Computed values

According to r2SCAN, a neutral Nb antisite on the Ni site (Nb(Ni)) in tetragonal Nb₂PtNi intermetallic in I4/mmm, tetragonal (36-site supercell, all Δμ = 0 relative to the elemental phases) has an E_f of 1.17 eV.

According to PBEsol, a neutral As antisite on the Sb site (As(Sb)) (4-fold site) in tetragonal Sr₂Cu₄AsSb₃ in P4̄m2, tetragonal (30-site supercell, all Δμ = 0 relative to the elemental phases) has an E_f of -0.26 eV.